DFT results

Task: estimate the ωB97X-D3(BJ) result for the gas-phase silylation Ni(tmeda)Cl2 + SiH2Cl2 → Ni(SiHCl2)(tmeda)Cl + HCl (tmeda: tetramethylethylenediamine) (remark: spin-contaminated).
Answer: activation entropy at 298 K and 1 bar relative to the separated reactants on the singlet surface -198.7 J/(mol K) and change in zero-point energy on going from the free reactants to the singlet transition state -1.3 kJ/mol

Task: estimate the LAK on r²SCAN geometries result for GaAlAs2 (P-4m2) with C on 3.12% of the As sites (6.8×10²⁰ cm⁻³) (ordered alloy, periodic array of neutral dopants, at the undoped r2SCAN lattice, no spin-orbit coupling) (remark: not checked against measurements).
Answer: depth of the Fermi level below the VBM 0.176 eV and height of the conduction-band minimum (CBM) above the Fermi energy 1.946 eV